transition-state theory on HSE06-D3(BJ)//r²SCAN+rVV10 predicts that the reaction O-SiMe3* + H2O2 → O-SiMe2(OMe)* + H2O (oxidant's insertion; following O-H* + SiMe3(NMe2) → O-SiMe3* + HNMe2; the grafted Si is bonded to one O of the surface) on SiO2(101) surface (α-cristobalite) bearing 4.9 OH/nm² as single silanols (1.63 nm² cell) (remark: not checked against measurements) has a log10 of the rate of crossing the barrier in s⁻¹ (from the gas at 1 Torr, per free site, 100 °C) of -15.7, a log10 of the rate of crossing the barrier in s⁻¹ (from the gas at 1 Torr, per free site, 200 °C) of -12.4, a log10 of the rate of crossing the barrier in s⁻¹ (from the gas at 1 Torr, per free site, 300 °C) of -10.2, a log10 of the rate of crossing the barrier in s⁻¹ (from the gas at 1 Torr, per free site, 400 °C) of -8.6, a log10 of the rate constant of crossing the barrier in s⁻¹ (from the adsorbed state, 100 °C) of -13.0 and a log10 of the rate constant of crossing the barrier in s⁻¹ (from the adsorbed state, 200 °C) of -7.9.
transition-state theory on HSE06-D3(BJ)//r²SCAN+rVV10 with a CCSD(T) cluster correction predicts that the etch step (*O)(*Si)(*SiF)SiF + HF(g) → (*Si)(*SiF)SiF2···*OH (HF adding across the Si-O back bond; O inserted in one of its back bonds) on Si(100)-(2×1):F with one F per dimer atom (1.18 nm² cell) (remark: r2SCAN+rVV10 missed its lab check on barriers) has a log10 of the rate of crossing the barrier in s⁻¹ (from the gas at 1 Torr, per free site, 25 °C) of -14.0, a log10 of the rate of crossing the barrier in s⁻¹ (from the gas at 1 Torr, per free site, 250 °C) of -6.9, a log10 of the rate of crossing the barrier in s⁻¹ (from the gas at 1 Torr, per free site, 600 °C) of -3.0, a log10 of the rate constant of crossing the barrier in s⁻¹ (from the adsorbed state, 25 °C) of -9.9, a log10 of the rate constant of crossing the barrier in s⁻¹ (from the adsorbed state, 250 °C) of -0.6 and a log10 of the rate constant of crossing the barrier in s⁻¹ (from the adsorbed state, 600 °C) of 4.3.